freestanding rutile-type TiO2 (P42/mnm) nanosheet with (110) faces and a thickness of 6 cation layers, 2×1, no adsorbates, 1 Mg_Ti + 1 V_O / 38 Å², dopants mid-film; LDA on r2SCAN+rVV10 geometries (remark: not checked against measurements); solution energy (taking up rock-salt MgO and giving off rutile TiO2): 1.472 eV per Mg; magnitude of the change on doping in the vacuum-level step: 0.33 eV
substrate-free Hf0.5Zr0.5O2 film with a thickness of 6 cation layers, cut parallel to the (100) plane of the polar Pca21 crystal, polar axis along c, Hf and Zr occupying alternate planes, 1×2 surface supercell, bare, 1 Mg dopant(s) on Hf sites + 1 O vacancy per 51 Å², dopants in the central layers of the film; PBEsol on r2SCAN+rVV10 geometries (remark: not checked against measurements; the doped film is only metastable; includes a rearrangement of a face); solution energy (taking up rock-salt MgO and giving off monoclinic HfO2): 1.299 eV per Mg